Simulation summary

formula	symmetry	case	functional	remark	quadrupole coupling eQVzz/h of ¹¹⁵In [MHz]	net spin on the atom (in its Voronoi cell) [electrons]
InGaZnO4 (indium gallium zinc oxide)	P2/m	N interstitial (N_i), Ga and Zn ordered in rows, charge +1, spin 1, about Cs symmetry, nucleus: In with 6 O at 2.10 to 2.31 Å, 2.95 Å from the atom with the most spin	DD-PBE0 on HSE06 geometries	this charge is never the stable one	207	0.007